{"compound": "I41md TaAs(001) on P213 RuGe(100)", "method": "r2SCAN+rVV10", "remark": "this method failed a lab check: work of separation", "work of separation [J/m²]": 2.57}
{"compound": "Rb3HgMn2Br9", "space_group": "P-3m1, trigonal", "method": "r2SCAN with spin–orbit coupling", "orbital moments (spins along c, Mn) [μB]": 0.013, "orbital moments (spins along a, Mn) [μB]": 0.013}
{"compound": "Pd2Ge(10-10) [P-62m] grown on CuAlS2(101) [I-42d]", "method": "r2SCAN+rVV10", "interface dipole [eV]": -0.31}
{"compound": "Co2NiIr3", "space_group": "Cmmm", "method": "r2SCAN with spin–orbit coupling", "orbital moments (spins along c, Ni) [μB]": 0.012}
{"compound": "Rb3FeF6", "space_group": "Fm-3m", "method": "r2SCAN with spin–orbit coupling", "orbital moments (spins along [1 1 −1], Fe) [μB]": 0.011, "orbital moments (spins along [1 −1 0], Fe) [μB]": 0.011}
{"compound": "VMnAl", "space_group": "I4mm, tetragonal", "method": "r²SCAN", "Neel temperature [K]": 1820, "mean field temperature [K]": 2900, "Curie Weiss temperature [K]": -2490, "magnon bandwidth [meV]": 715, "fastest magnon speed [km/s]": 150, "slowest magnon speed [km/s]": 73}
{"compound": "SrNiIrCu", "space_group": "R3m, rhombohedral", "system": "193Ir Mössbauer parameters", "method": "r²SCAN", "quadrupole splitting (Ir) [mm/s]": 0.83, "field gradient Vzz (Ir) [×10²¹ V/m²]": 5.36, "field gradient's asymmetry (Ir)": 0.00}
{"compound": "NaZnP", "space_group": "P4/nmm", "method": "HSE06 with spin–orbit coupling", "undoped Seebeck coefficient (c, 900 K) [μV/K]": -365}
{"compound": "B-type Sc2O3", "space_group": "C2/m", "system": "interstitial Sc", "method": "r2SCAN with HSE06 band edges", "transition level below conduction band (+1/0) [eV]": 0.03}
{"compound": "Sr3Pd2Au2Sn4", "space_group": "Immm, orthorhombic", "system": "197Au Mössbauer parameters", "method": "r²SCAN", "quadrupole splitting (Au) [mm/s]": 3.52, "field gradient Vzz (Au) [×10²¹ V/m²]": 32.4, "field gradient's asymmetry (Au)": 0.37}
{"compound": "Bi2Te2Se/WS2 van der Waals heterostructure", "method": "r2SCAN+rVV10", "interface dipole [eV]": -0.027}
{"compound": "Ba3SiO", "space_group": "Imma", "system": "holes", "method": "HSE06 with spin–orbit coupling", "Seebeck coefficient at 900 K (doping 1e+18 per cm³) [μV/K]": 22, "Seebeck coefficient at 900 K (doping 1e+19 per cm³) [μV/K]": 219, "Seebeck coefficient at 900 K (doping 1e+20 per cm³) [μV/K]": 230, "Seebeck coefficient at 900 K (doping 1e+21 per cm³) [μV/K]": 122}
{"compound": "Fe2PtGe", "space_group": "P4/mmm", "method": "r2SCAN with spin–orbit coupling", "orbital moments (spins along c, Fe) [μB]": 0.048, "orbital moments (spins along a, Fe) [μB]": 0.057}
{"compound": "ScTi2NiIr2Al3", "space_group": "Amm2", "method": "r²SCAN", "field gradient Vzz (Ir) [×10²¹ V/m²]": 23.0, "field gradient's asymmetry (Ir)": 0.26, "quadrupole coupling size (Ir) [MHz]": 454, "highest NQR line (Ir) [MHz]": 229}
{"compound": "La2Co2PdP4", "space_group": "P-4m2, tetragonal", "method": "r2SCAN with spin–orbit coupling", "magnetic anisotropy constant [MJ/m³]": -0.15, "magnetic anisotropy energy [meV per magnetic atom]": -0.074}
{"compound": "Mg3MoN4", "space_group": "Pmn21, orthorhombic", "system": "oxygen substituting for nitrogen, site 4b at 0.23 0.68 0.6, in equilibrium with the phases into which the crystal would decompose", "method": "r2SCAN with HSE06 band edges", "remark": "further charges may be stable", "formation energy with Fermi level in mid gap [eV]": 1.12}
{"compound": "MgTi4InC2", "space_group": "P-6m2, hexagonal", "method": "r²SCAN", "mean Bader charge (C) [e]": -2.35}
{"compound": "Sc3IrC4", "space_group": "C2/m", "system": "193Ir Mössbauer spectrum", "method": "r²SCAN", "quadrupole splitting (Ir) [mm/s]": 2.70, "field gradient Vzz (Ir) [×10²¹ V/m²]": 17.2, "field gradient's asymmetry (Ir)": 0.31}
{"compound": "Ta2Fe3Ru", "space_group": "P63/mmc, hexagonal", "method": "r2SCAN with spin–orbit coupling", "magnetic anisotropy constant [MJ/m³]": -7.18, "magnetic anisotropy energy [meV per magnetic atom]": -1.2}
{"compound": "cubic BaZrO3", "space_group": "Pm-3m, cubic", "system": "niobium substituting for zirconium, in the growth that favours it most", "method": "r2SCAN with HSE06 band edges", "remark": "further charges may be stable", "formation energy with Fermi level at valence band top (charge +1) [eV]": -3.74, "formation energy with Fermi level at valence band top (charge 0) [eV]": 0.09, "formation energy with Fermi level at valence band top (charge -1) [eV]": 4.88, "formation energy with Fermi level at valence band top (charge -2) [eV]": 9.52}
{"compound": "Hf3Fe2Zn", "space_group": "P4/mmm, tetragonal", "method": "r²SCAN", "mean spins by Hirshfeld partitioning (Fe) [μB]": 1.30}
{"compound": "InGaIrO6", "space_group": "P-31c, trigonal", "method": "r²SCAN", "field gradient Vzz (Ir) [×10²¹ V/m²]": 4.60, "field gradient's asymmetry (Ir)": 0.12, "quadrupole coupling size (Ir) [MHz]": 90.9, "highest NQR line (Ir) [MHz]": 45.5}
{"compound": "Y3Co2Al5", "space_group": "P4/mbm, tetragonal", "method": "r²SCAN", "remark": "The state that began with all its spins parallel has moments of quite other sizes, and lies 12 meV per spin above this order in r2SCAN, which is far less than in the model. So its spins don't follow the model, and none of these values can be relied on", "Curie Weiss temperature [K]": -80, "fastest magnon speed [km/s]": 49}
{"compound": "ordered Mg0.5Hg0.5Te", "space_group": "I-42d, tetragonal", "system": "manganese substituting for magnesium, in the growth that favours it most", "method": "r2SCAN+rVV10 with HSE06 band edges", "formation energy with Fermi level in mid gap [eV]": 0.04}